DFT results

With r²SCAN with HSE06 band edges, we obtain for antisite Ga on the P sublattice in wurtzite GaP (space group P6₃mc) a number of unpaired electrons in the +1 charge state of 1, a number of unpaired electrons in the 0 charge state of 0.00, a number of unpaired electrons in the -1 charge state of 1 and a number of unpaired electrons in the -2 charge state of 0.00.

Calculations on a substitutional P impurity at the S site in titanium sulfide TiS₂ (space group R3̄m) with r²SCAN+rVV10 with HSE06 band edges (remark: further charges may be stable) yield a transition level (3+/1-) above E_v of 0.12 eV and a transition level (3+/1-) below E_c of 0.54 eV.

Calculations on a substitutional Al impurity at the Mg site in magnesium hafnium oxide Mg₂HfO₄ (space group C2/m) (defect formation energy minimized over growth conditions) with r²SCAN with HSE06 band edges (remark: further charges may be stable) yield a formation energy at the VBM for charge state +1 of -4.23 eV, a formation energy at the VBM for charge state 0 of 0.70 eV and a formation energy at the VBM for charge state -1 of 6.99 eV.

Calculations on a dilute Zn solute in Nb5Te4 (space group I4/m) with DFT-r2SCAN (remark: it replaces Te; with a chemical potential of -1.03 eV for the replaced atom) yield a dissolution energy from the elemental solute of 0.42 eV.